## the gas-phase abstraction IrF6 + H → IrF5 + HF
ωB97X-D3(BJ) results
remark: a ground state's spin is unsure
change in entropy from reactants to products at 298 K and 1 bar: 73.4 J/(mol K)
ΣZPE(products) − ΣZPE(reactants): 14.4 kJ mol⁻¹

## Na2Si2O5 (amorphous), reaction Na-O + H2O → Na-OH + H-O of one molecule with one Na-O bond, at one 2.2 Å bond picked for a low transition state and for a low product, with the attacked Na bonded to 3 O, and the leaving O to 1 Si and 2 Na at angles of 87° and 145° to the bond
PBE0-D3(BJ) on r2SCAN+rVV10 geometries results
remark: a learned potential made the glass
computed Γ-point band gap of the cell before the molecule is introduced: 5.85 eV
computed Γ-point band gap of the supercell in the pre-reaction complex: 5.97 eV